HfZrTiNi3Sn3 (space group #8) was studied in PBE, where its ρ equals 8.387 g/cc, its average nearest-neighbor distance equals 2.596 Å, its a-axis lattice constant equals 14.24 Å, its lattice constant b equals 4.296 Å, its unit cell dimension c equals 6.081 Å and its lattice angle β of the conventional cell equals 115.3 °.
Cd2In2AlGaO8 (space group R3m) was studied in PBEsol, where its ρ equals 6.457 g/cc, its average nearest-neighbor distance equals 2.016 Å, its a-axis lattice constant equals 3.348 Å, its unit cell dimension c equals 53.97 Å, its average distance between Al and its 5 nearest neighbours equals 1.904 Å and its average distance between Ga and its 5 nearest neighbours equals 1.942 Å.
Within PBEsol, ordered Ge0.5Sn1.5SiN4 (space group #6) is found to have a ρ of 5.175 g/cc, an average nearest-neighbor distance of 1.835 Å, an a-axis lattice constant of 8.287 Å, a lattice constant b of 3.176 Å, a unit cell dimension c of 8.371 Å and a lattice angle β of the conventional cell of 119.6 °.
Within PBE, ordered InAl0.5Ga0.5O3 (space group #8) is found to have a ρ of 5.601 g/cc, an average nearest-neighbor distance of 1.889 Å, an a-axis lattice constant of 13.12 Å, a lattice constant b of 3.229 Å, a unit cell dimension c of 6.030 Å and a lattice angle β of the conventional cell of 101.4 °.
Within PBEsol, CaPdAuSi2 (space group #22) is found to have a ρ of 7.472 g/cc, an average nearest-neighbor distance of 2.575 Å, an average distance between Pd and its 4 nearest neighbours of 2.487 Å and an average distance between Au and its 4 nearest neighbours of 2.487 Å.
Within PBEsol, ordered BeZn1.5Cd0.5Te3 (space group #1) is found to have a ρ of 5.659 g/cc, an average nearest-neighbor distance of 2.510 Å, an a-axis lattice constant of 7.317 Å, a lattice constant b of 7.317 Å, a unit cell dimension c of 7.336 Å and an average distance between Zn and its 4 nearest neighbours of 2.627 Å.
ordered Na0.5Li1.5CO3 (space group #12) was studied in PBE, where its ρ equals 1.970 g/cc, its average nearest-neighbor distance equals 1.557 Å, its a-axis lattice constant equals 9.665 Å, its lattice constant b equals 4.893 Å, its unit cell dimension c equals 5.841 Å and its lattice angle β of the conventional cell equals 91.49 °.
Within PBE, MgSc4In2HfO12 (space group #5) is found to have a ρ of 4.595 g/cc, an average nearest-neighbor distance of 2.015 Å, an a-axis lattice constant of 11.73 Å, a lattice constant b of 9.225 Å, a unit cell dimension c of 5.839 Å and a lattice angle β of the conventional cell of 113.1 °.